Simulation summary

r²SCAN run on orthorhombic Fe3Ga2Al in Imma, orthorhombic finished: E_f = -0.11 eV/atom
r²SCAN run on rhombohedral LiRhSeS in R3m, rhombohedral finished: theoretical density = 5.33 g/cm³, formation energy ΔE_cp relative to the most competing phases = 52 meV atom⁻¹, atomisation energy per atom = 3.99 eV/atom
r2SCAN+rVV10 run on monoclinic Ca8MgCd3As4Te6 in Pm, monoclinic, neutral As-site vacancy finished: total magnetic moment change ΔM upon vacancy formation = 0.00 μB
HSE06+D3 run on triclinic N2H8ThW6S20Br14 in P-1, triclinic finished: calculated energy band gap = 2.96 eV
r²SCAN run on hexagonal GeSi3C4 in P63mc, hexagonal finished: net magnetic moment μ = 0.00 Bohr magnetons per atom
r²SCAN run on tetragonal Fe3Co2B3 in I-42m, tetragonal finished: E_f = -0.16 eV/atom
r²SCAN run on rhombohedral Tl3TeO3F3 in R3m, rhombohedral finished: theoretical density = 7.25 g/cm³, formation energy ΔE_cp relative to the most competing phases = 26 meV atom⁻¹, atomisation energy per atom = 3.46 eV/atom
r²SCAN run on monoclinic Mn3V3O8 in C2/m, monoclinic finished: calculated energy band gap = 0.19 eV
r²SCAN run on MgGe2S2 in P-3m1 finished: V/N = 21.5 A^3/atom
revTPSS run on Nb3Ir in Pm-3n finished: calculated energy band gap = 0.00 eV [measured: band gap 0 eV (A15, a metal, no gap)]
r²SCAN run on tetragonal Ba3O(O2)2 in I4/mmm, tetragonal finished: net magnetic moment μ = 0.00 Bohr magnetons per atom
r2SCAN+rVV10 run on rhombohedral CaSn2N2 in R-3m, rhombohedral finished: modulus of rigidity (G) = 26 GPa, E = 65 GPa
r2SCAN+rVV10 run on cubic AgIn5Se8 in F-43m, cubic finished: theoretical density = 5.96 g/cm³, formation energy ΔE_cp relative to the most competing phases = -4 meV atom⁻¹, atomisation energy per atom = 3.35 eV/atom, DOS at the Fermi level = 0.02 per eV per atom
r²SCAN run on Ba8SiO6 in I4/mmm, (001) surface finished: CH4 adsorption energy ΔE_ads in the molecular state from r2SCAN = -0.09 eV
RPBE run on Ni2Cu4Sn5 in C2/c, (111) surface, slab: large finished: H adsorption energy (RPBE) = -0.27 eV, S adsorption energy (RPBE) = -0.95 eV, RPBE adsorption energy of H relative to that of S = 0.67 eV
r²SCAN run on monoclinic LaSiO3(100) surface in P21/c, monoclinic finished: ionization potential = 4.09 eV
r2SCAN+rVV10 run on monoclinic NiV2MoO9(001) surface in C2/m, monoclinic finished: ionization potential (semilocal DFT) = 8.70 eV, semi-local DFT electron affinity (EA) = 7.04 eV
r²SCAN run on orthorhombic TiRhSi in Pnma, orthorhombic finished: net magnetic moment μ = 0.00 Bohr magnetons per atom
r²SCAN run on tetragonal Hf2VSi2 in P4/mbm, tetragonal finished: B_0 = 156 GPa
HSE06 without dispersion (on r2SCAN+rVV10's structures) run on hexagonal BiCo3C9O9 in P63mc, hexagonal, scheme: MBD-FI, parts: molecules finished: E_latt (HSE06, no vdW correction) = -17.8 kJ mol⁻¹
r2SCAN+U+rVV10 run on orthorhombic MoB2O6(010) surface in Pmn21, orthorhombic finished: ionization potential = 8.12 eV
r²SCAN run on triclinic Hf7WO16 in P1, triclinic finished: B_0 = 235 GPa
r2SCAN+rVV10 run on tetragonal Sr4As2Te in I-42d, tetragonal finished: theoretical density = 4.74 g/cm³, atomisation energy per atom = 3.92 eV/atom
r²SCAN run on orthorhombic Rh4SnBi(120) surface in Pmn21, orthorhombic finished: CO2 adsorption energy ΔE_ads in the molecular state from r2SCAN = -0.42 eV
r²SCAN run on orthorhombic AgSbO3(010) surface in Cmcm, orthorhombic finished: ionization potential = 5.03 eV
r²SCAN run on orthorhombic CsTaTeO6 in Imma, orthorhombic finished: net magnetic moment μ = 0.00 Bohr magnetons per atom
r2SCAN+rVV10 run on tetragonal FeSe in I-4m2, tetragonal finished: E_f = -0.26 eV/atom [measured: FeSe (P4/nmm): formation enthalpy -0.39 eV/atom (298 K)]
r²SCAN run on tetragonal GdAg8Hg16Ga7S32 in P-42m, tetragonal finished: B_0 = 61 GPa
r²SCAN run on rocksalt LaAs finished: B_0 = 70 GPa [measured: bulk modulus 92 GPa]
r²SCAN run on rhombohedral ScNbFe3Ni(0001) surface in R3m, rhombohedral finished: γ_surf = 2.33 J/m2
r2SCAN+rVV10 run on WMoSe4 in Pmma finished: B_0 = 51 GPa
r²SCAN run on La6Nb5SiO24 in P-1 finished: theoretical density = 5.68 g/cm³, formation energy ΔE_cp relative to the most competing phases = 43 meV atom⁻¹, atomisation energy per atom = 6.92 eV/atom